Simulation summary

Calculations on Mg2MnRuAl2 (Cmmm) with PBEsol+DMFT yield a largest lasting moment of a d shell in the paramagnet of 2.763 μB and a largest instantaneous moment of a d shell of 3.035 μB.
Calculations on RhCu2 (P-62m) with PBEsol+DMFT yield a largest lasting moment of a d shell in the paramagnet of 0.239 μB, a largest instantaneous moment of a d shell of 1.191 μB and a mass enhancement of the quasiparticles of 1.274.
With PBEsol+DMFT, we obtain for RhIr3 (Cmmm) a largest lasting moment of a d shell in the paramagnet of 0.109 μB, a largest instantaneous moment of a d shell of 1.288 μB and a mass enhancement of the quasiparticles of 1.047.
Calculations on W2IrRu (Cmmm) with PBEsol+DMFT yield a largest lasting moment of a d shell in the paramagnet of 0.102 μB, a largest instantaneous moment of a d shell of 1.527 μB and a mass enhancement of the quasiparticles of 1.061.
With PBEsol+DMFT, we obtain for WC-type niobium nitride (P-6m2) a largest lasting moment of a d shell in the paramagnet of 0.000 μB and a largest instantaneous moment of a d shell of 1.567 μB.
With PBEsol+DMFT, we obtain for RbVCl3 (P63/mmc) (remark: not the ground state) a largest lasting moment of a d shell in the paramagnet of 2.909 μB and a largest instantaneous moment of a d shell of 3.002 μB.
With PBEsol+DMFT, we obtain for Nb2VC3 (P-3m1) a largest lasting moment of a d shell in the paramagnet of 0.179 μB, a largest instantaneous moment of a d shell of 1.761 μB and a mass enhancement of the quasiparticles of 1.143.
Calculations on WV2S6 (R-3) with PBEsol+DMFT yield a largest lasting moment of a d shell in the paramagnet of 0.529 μB, a largest instantaneous moment of a d shell of 1.903 μB and a mass enhancement of the quasiparticles of 1.401.
With PBEsol+DMFT, we obtain for cobalt diboride (Pmmn) a largest lasting moment of a d shell in the paramagnet of 0.139 μB, a largest instantaneous moment of a d shell of 1.420 μB and a mass enhancement of the quasiparticles of 1.189.
With PBEsol+DMFT, we obtain for MgTiRuIr (F-43m) a largest lasting moment of a d shell in the paramagnet of 0.065 μB, a largest instantaneous moment of a d shell of 1.545 μB and a mass enhancement of the quasiparticles of 1.097.
With PBEsol+DMFT, we obtain for HfTiSi2 (Amm2) a largest lasting moment of a d shell in the paramagnet of 0.078 μB, a largest instantaneous moment of a d shell of 1.625 μB and a mass enhancement of the quasiparticles of 1.096.
Calculations on Zr2PdAl3 (R-3m) with PBEsol+DMFT yield a largest lasting moment of a d shell in the paramagnet of 0.000 μB, a largest instantaneous moment of a d shell of 0.764 μB and a mass enhancement of the quasiparticles of 1.002.
Calculations on CaNiZnAl2 (I4mm) with PBEsol+DMFT yield a largest lasting moment of a d shell in the paramagnet of 0.040 μB, a largest instantaneous moment of a d shell of 0.910 μB and a mass enhancement of the quasiparticles of 1.070.
With PBEsol+DMFT, we obtain for LaNbAl4 (F-43m) (on the lattice of ScNbAl4) a largest lasting moment of a d shell in the paramagnet of 0.158 μB, a largest instantaneous moment of a d shell of 1.753 μB and a mass enhancement of the quasiparticles of 1.097.
Calculations on Ti2NbPt (Fm-3m) with PBEsol+DMFT yield a largest lasting moment of a d shell in the paramagnet of 0.263 μB, a largest instantaneous moment of a d shell of 1.760 μB and a mass enhancement of the quasiparticles of 1.161.
With PBEsol+DMFT, we obtain for ZrTiPd2Cu2In2 (P-4m2) a largest lasting moment of a d shell in the paramagnet of 0.149 μB, a largest instantaneous moment of a d shell of 1.648 μB and a mass enhancement of the quasiparticles of 1.099.
With PBEsol+DMFT, we obtain for Fe2CoGe (C2/m) a largest lasting moment of a d shell in the paramagnet of 1.939 μB and a largest instantaneous moment of a d shell of 2.394 μB.
With PBEsol+DMFT, we obtain for MgCoGe (P4/nmm) a largest lasting moment of a d shell in the paramagnet of 0.164 μB, a largest instantaneous moment of a d shell of 1.371 μB and a mass enhancement of the quasiparticles of 1.288.
Calculations on HfVI6 (C2/m) (+0.75% biaxial strain in the (0001) plane) with PBEsol+DMFT yield a largest lasting moment of a d shell in the paramagnet of 2.990 μB and a largest instantaneous moment of a d shell of 3.129 μB.
Calculations on V2RhSi2 (P4/mbm) with PBEsol+DMFT yield a largest lasting moment of a d shell in the paramagnet of 0.395 μB, a largest instantaneous moment of a d shell of 1.939 μB and a mass enhancement of the quasiparticles of 1.418.
Calculations on NbSn2PtSe8 (P2/m) with PBEsol+DMFT yield a largest lasting moment of a d shell in the paramagnet of 0.415 μB, a largest instantaneous moment of a d shell of 1.714 μB and a mass enhancement of the quasiparticles of 1.226.
With PBEsol+DMFT, we obtain for Ta3Cr (P4/mmm) (-2% biaxial strain parallel to (100)) a largest lasting moment of a d shell in the paramagnet of 0.363 μB, a largest instantaneous moment of a d shell of 1.918 μB and a mass enhancement of the quasiparticles of 1.149.
With PBEsol+DMFT, we obtain for Fe3Pt2Pd (P4/mmm) a largest lasting moment of a d shell in the paramagnet of 2.739 μB and a largest instantaneous moment of a d shell of 2.908 μB.
With PBEsol+DMFT, we obtain for MnNi5 (P2/m) a largest lasting moment of a d shell in the paramagnet of 3.488 μB and a largest instantaneous moment of a d shell of 3.659 μB.